First-principles data

amorphous Al2O3 film with Mo(110) top and bottom electrodes and 6.2 × 10¹⁴ cm⁻² of extra oxygen, added Mo atom (bonded to 4 O at 2.03 to 2.17 Å and 2 Mo at 2.52 to 2.97 Å; 1.9 Å into the amorphous Al2O3 from the electrode's outer plane) at Mo on Al's site (1.9 Å into the amorphous Al2O3 from the electrode's outer plane) in a stack | r²SCAN (remark: one small model of the interface; the stack has a lower, rebuilt form; includes a wider rearrangement of the stack) | Bader charge on Mo in the ground state: 1.27 e | increase in electron population on the core-hole atom from states within about 1 eV of the Fermi energy: 0.44
scission of surface-bound CCCHO into surface-bound HCO and C2 on Mo(111) | optB88-vdW//rev-vdW-DF2 (remark: not checked against measurements) | reaction energy for separately adsorbed reactants and products: 0.09 eV
HfO2 in Pca21, v_O, 4-fold Hf-coordinated O site, mean distance 2.18 Å, total magnetic moment 0 μB for q = +2 and 1 μB for q = +1, metastable configuration for q = +1 | DD-r2SCAN (remark: such barriers missed their lab check, and real ones can be far lower) | electron capture barrier from Marcus theory (initial charge state +2): 0.26 eV | classical h⁺ capture barrier (CCD curve crossing, q_initial = +1): 1.90 eV | Marcus activation energy for hole capture by the defect in charge state +1: 1.20 eV
N2 as a molecular interstitial in an amorphous InGaZnO4 model obtained by cooling at 3 K ps⁻¹, at a site beside a void where it rests at charge 0 as an N2 molecule, with N bonded to Zn at 2.18 Å, and N bonded to In at 2.42 Å, Fermi level at the conduction band minimum, against N2 gas | HISS (remark: a learned potential made the glass; not checked against measurements; without dispersion; one site in one model) | E_form, charge state 0: 1.38 eV
the gas-phase dissociative electron attachment e⁻ + BMe2(OH) → BMe(OH)⁻ + CH3 | CCSD(T)//ωB97X-D3(BJ) (remark: not checked against measurements) | 0 K thermochemical threshold energy: 4.14 eV
GaN(0001) with 75% of the surface Ga atoms terminated by OH and 25% by H2O, after adsorption of 1.9 HCl/nm², 1.05 nm² slab cell | rev-vdW-DF2//r2SCAN+rVV10 (remark: a rebuilt layer, which a real surface needn't reach; the polar slab has an unscreened field; the starting surface has a lower form) | modification-induced vacuum level shift, measured against the potential deep inside the slab: 0.55 eV
oxygen vacancy in amorphous Ga–Zn–O (Ga:Zn = 2:1) | HISS (remark: a learned potential made the glass; not checked against measurements) | sample-to-sample σ of the long-range Em referenced to the deepest site, q = +2: 0.30 eV
single Ir atom on free-standing graphene with a V4 pore formed by removing a C atom together with its three nearest neighbours, 6 rim atoms each capped by one H, at the relaxed adatom position | r2SCAN+rVV10 | net atomic charge of Ir from Bader analysis: 0.22 e | Hirshfeld spin population of Ir, N↑ − N↓: 0.81 Bohr magnetons | total magnetisation: 1 Bohr magnetons | shortest Ir-C distance: 2.01 Å
gas-phase reaction Fe(acac)2 + H2O → Fe(OH)(acac) + Hacac, acac: acetylacetonato | ωB97M(2)//PBE0-D3(BJ) (remark: not checked against measurements) | 298 K reaction enthalpy: 101.7 kJ mol⁻¹
adatom of chlorine on the Al3Ta(110) surface terminated by aluminum atoms, lowest-energy site at a coverage of 1.4 Cl/nm² | rev-vdW-DF2 (remark: this method missed its lab check on pure metals) | adsorption energy (Cl taken from gaseous HCl minus ½ H2, negative if exothermic): -1.60 eV
a-In–Ga–Zn–O with cation ratio In:Ga:Zn = 3:1:2, O atom (bonded to 3 In and 1 Zn; 3.33 Å from the defect) at an O vacancy (charge 0; the missing O was bonded to 3 In and 1 Zn; nearest metals Zn at 1.6 Å, In at 1.9 Å, In at 2.5 Å, In at 2.9 Å and In at 3.1 Å) | r²SCAN (remark: such values missed their lab check; a learned potential made the glass; it may ionize in a larger cell; the sign means little, as η is near 1) | oxygen-17 quadrupolar coupling C_Q: -3.18 MHz | EFG asymmetry parameter η: 0.90
β-Si3N4(0001) with OH and NH coverages of 6.0 and 6.0 nm⁻², etch step (*N)2(*NH)SiF + H2O(g) → (*N)2SiF(OH)···*NH2 (H2O adding across the Si-N back bond (to *NH)), A_cell = 1.50 nm² | HSE06-D3(BJ)//r2SCAN+rVV10 with a ωB97M-V cluster correction (remark: r2SCAN+rVV10 missed its lab check on barriers; the surface is metastable, as it has a lower form) | activation barrier relative to the adsorbed reactants: 1.98 eV | transition-state energy minus the sum of the isolated reactant energies: 1.44 eV | activation energy of the reverse reaction: 0.79 eV
diamond cubic Si in Fd-3m, Ag on Si's site next to interstitial H, charge +1, spin 1/2, about C1 symmetry, nucleus: Si with 3 Si at 2.31 to 2.38 Å and 1 Ag at 2.40 Å, 4.16 Å from the atom with the most spin | DD-PBE0 on HSE06 geometries | Voronoi atomic spin population ρ: 0.086 electrons
splitting of surface-bound MoO(NH3) into surface-bound Mo(NH3) and one oxygen adatom on the (001) face of beta-Mo2N terminated by molybdenum and nitrogen | optB88-vdW//rev-vdW-DF2 (remark: the same calculation in rev-vdW-DF2 missed its lab check) | activation energy (Ea) relative to the adsorbed reactant state: 1.20 eV
one Pd atom on free-standing monolayer 1H-WSe2 with two neighbouring empty Se columns, at the transition state for passing through | r2SCAN+rVV10 | perpendicular distance from the mid-plane of the sheet: 0.60 Å | net atomic charge of Pd from Bader analysis: -0.62 e | Hirshfeld spin population of Pd, N↑ − N↓: 0.00 Bohr magnetons | total magnetisation: 0 Bohr magnetons | shortest Pd-W distance: 2.40 Å | shortest Pd-Se distance: 2.71 Å
Ru in P63/mmc, free-standing 2.35 nm thick (10-10) film, 20 atomic layers, both faces Ru-terminated and cut 0.78 Å above the next layer | RPBE on rescaled r2SCAN geometries (remark: functionals differ widely on its moments) | maximum magnetic moment per atomic site: 0.26 Bohr magnetons | lowest site magnetic moment (largest moment taken as positive): -0.26 Bohr magnetons | signed sum of atomic magnetic moments in the 20-atom cell: 0.00 Bohr magnetons
a-In–Ga–Zn–O with cation ratio In:Ga:Zn = 2:1:3, 11 non-hydroxyl O atoms (those within 4 Å of the defect) at interstitial H (charge -1; as a hydroxyl; nearest metals Zn at 2.5 Å, Zn at 2.5 Å, Zn at 2.6 Å, In at 2.7 Å and In at 2.7 Å) | r²SCAN (remark: not checked against measurements; a learned potential made the glass; metals trap two of the electrons, and in HSE06 such forms are almost never as stable as charge +1; includes a lasting rearrangement of the glass; without the cell's charged background, about 0.2 eV higher per unit of positive charge) | initial-state ⟨EB(defect) − EB(no defect)⟩ for the O 1s level of the same atoms: -0.10 eV
V3PN in Cmcm | r2SCAN with spin–orbit coupling (remark: not checked against measurements) | Sharvin conductance per unit area through the (001) plane: 0.699 ×10¹⁵ S/m² | Sharvin conductance per unit area through the (100) plane: 0.716 ×10¹⁵ S/m² | Sharvin conductance per unit area through the (010) plane: 0.509 ×10¹⁵ S/m² | Sharvin conductance per unit area through the (110) plane: 0.693 ×10¹⁵ S/m² | Sharvin conductance per unit area through the (101) plane: 0.722 ×10¹⁵ S/m² | Sharvin conductance per unit area through the (011) plane: 0.642 ×10¹⁵ S/m²
alpha-quartz SiO2 in P3221, Pt on Si's site, net spin 1 μB at charge +1 and 2 μB at charge 0 | HISS (remark: the spin is unsure; this method missed its lab check) | (0/1+) level relative to the valence band maximum: 1.80 eV | (0/1+) level's depth below the conduction band minimum: 7.18 eV
O vacancy occupied by a single H atom in amorphous In-Ga-Zn-O (In:Ga:Zn = 4:2:3), H attached to In (1.89 Å) and a second In (2.00 Å), 2.77 Å from the closest O, charge state q = +1 | r²SCAN (remark: a learned potential made the glass; this method's wavenumbers just missed their lab check) | highest harmonic wavenumber of H: 1248 cm^-1 | QB(H): -0.45 e
an adlayer of atomic H on Cu(111), 0.9 nm² cell | rev-vdW-DF2 (remark: at best metastable in rev-vdW-DF2) | E_f per adsorbate at 20.0 nm⁻² (average, referenced to H2(g)): 0.03 eV | E_f per adsorbate at 22.2 nm⁻² (average, referenced to H2(g)): 0.15 eV
cleavage of the B–O bond in the [BF3-OH]⁻ anion by aqueous HF, 3 extra explicit H2O, [etchant] = 1 M, direct route, no adduct | r2SCAN-D4/SMD//B3LYP-D4 (remark: this method missed its lab check) | ΔG of the reactant complex vs. separated reactants (25 °C): 8.3 kJ mol⁻¹ | ΔG‡ relative to separated reactants (B-F forming, B-O breaking, 25 °C): 104.1 kJ mol⁻¹ | ΔG of the product complex vs. separated reactants (25 °C): -9.2 kJ mol⁻¹
rutile TiO2, epitaxial (001) film with 25% of the strain needed to match RhO2, P42/mnm symmetry | LDA (remark: not checked against measurements) | strain energy with respect to the stress-free structure: 3.3 meV per formula unit | average biaxial stress (+ tensile, − compressive): -2.8 GPa | biaxial strain ε (ε > 0 for tension): -0.68 %
aqueous oxidation of the Si-C bond of Si(OH)3-CH3 (a cluster model of a low-k organosilicate) by peracetic acid, 3 additional explicit water molecules, 1 M etchant, stepwise oxidation | B3LYP-D4/C-PCM (remark: this method missed its lab check) | Gibbs free energy increase at 25 °C between the two points that define the ωB97M-V barrier: 133.9 kJ mol⁻¹
pair of neutral Nb and Ir atoms in vacuum, putative electronic ground state | scalar-relativistic r2SCAN | E_HOMO at R = 0.35 Å: -4.09 eV | E_HOMO at R = 0.4 Å: -2.91 eV | E_HOMO at R = 0.45 Å: -3.12 eV | E_HOMO at R = 0.5 Å: -3.32 eV | E_HOMO at R = 0.6 Å: -2.46 eV | E_HOMO at R = 0.7 Å: -3.53 eV
4H-SiC in P63mc, nearest-neighbor B_C–O_C pair, 4H polytype, charge -1, on the C site with 4 Si at 1.89 Å, atom: O with 2 Si at 1.67 Å, part of the defect | HSE06 ΔSCF on r2SCAN geometries (remark: such values missed their lab check) | O 1s core-level binding energy shift relative to substitutional O on the C site in charge state +2: -3.26 eV
wurtzite Al0.333Sc0.333Ga0.333N, 180° domain wall, (11-20) wall plane, armchair inversion domain boundary, single random configuration of 240 sites | LDA on r2SCAN+rVV10 geometries (remark: not checked against measurements) | σDW: 202 mJ/m² | mean domain-wall motion barrier (rigid planar wall, one step): 189 mJ/m²
atomic Na incorporated interstitially in silicon-rich a-SiN:H ([H] = 13 at.%), charge 0 e, most stable site in each amorphous cell, cell-averaged | r²SCAN (remark: this method missed its lab check; the glass is a bond-switching model; charge or spin leaves the guest in some cells) | shortest interatomic distance from Na: 2.32 Å
one O2 molecule on free-standing monolayer 1H-WS2 with two S vacancies, one in each face and as close as they can be | RPBE-D3(0) on r2SCAN+rVV10 geometries (remark: r2SCAN+rVV10 missed its lab check on the few such cases measured; one such state, which may not be the lowest) | energy relative to the free gas (dissociated and chemisorbed): -8.01 eV
cyclo[CH2CH2CH2CH2CH2]* + * → cyclo[CH2CH2CH2CH2CH]* + H* on RhAl(110) (Al/Rh-terminated) | optB88-vdW//rev-vdW-DF2 (remark: not checked against measurements) | reaction energy for separately adsorbed reactants and products: 0.50 eV
crystalline InGaZnO4 (R3m) containing 7.7×10²⁰ cm⁻³ of substitutional Sb on 6.25% of the In positions, ordered uncharged dopants in a crystal with separate gallium and zinc layers, r2SCAN-optimized lattice of the undoped material, spin-orbit effects ignored | TASK on r2SCAN geometries (remark: not checked against measurements) | calculated mean energy of the in-gap impurity band above the valence band maximum: 1.76 eV | calculated E_min − E_VBM for the impurity band in the gap: 1.61 eV | calculated high-energy edge of the impurity band in the forbidden gap, measured from the top of the valence band: 1.79 eV | proportion of in-gap impurity band states occupied by electrons: 100 % | Sb character of the in-gap impurity band: 32 % | total projected weight of the in-gap impurity states on Sb's neighbors: 54 %
6-atom Cu cluster on bare hexagonal La2O3(0001), prior to any reaction with the substrate | PBEsol (remark: the same calculation in r2SCAN+rVV10 missed its lab check) | energy of the heaped or upright form less the flat-lying form: 0.07 eV